Computed values

- orthorhombic Sc3Nb3Bi2 (Amm2), at 2 GPa: PBE volume 20.8 Å³ per atom